DFT results

Q: What does r2SCAN+rVV10 give for a surface Co atom (bonded to 9 Co, and to O of the adsorbate; 0.1 Å above the adsorbate-free surface's top heavy atom; one of 9 alike) beside reacted O3 (split into 3 × O (on Co)) on clean (0001) surface of cobalt (adsorption density 1.19 nm⁻²) (remark: other products may be lower)?
A: The shortest Co–Co bond is 2.39 angstrom, the length of the longest cobalt–cobalt bond is 2.55 angstrom and the cobalt–oxygen bond distance to the adsorbate is 1.85 angstrom.